DFT results

Calculations on a (211)-oriented surface of Pd2NdO4 (I4_1/a) (top layer Pd, then O and, on the other side, top layer O, then O and NdO) with r2SCAN yield a surface energy averaged over both terminations of 1.36 J m-2 and an average isotropic surface stress (positive = tensile) of 1.3 N/m. With r2SCAN with HSE06 band edges, we obtain for O vacancy in Ba2TiO4 (P21/c) (site 4e at 0.33 0.24 0.81) (remark: further charges may be stable) a number of unpaired electrons in the +2 charge state of 0.00, a number of unpaired electrons in the +1 charge state of 1, a number of unpaired electrons in the 0 charge state of 0.00 and a number of unpaired electrons in the -1 charge state of 1.